compound & symmetry & method & lowest ω_opt(Γ) (< 0 if imaginary) [cm⁻¹] \\
\hline
Al2In5P4As3 & R3m & PET-OMAD-S (machine-learned potential) & 28.00 \\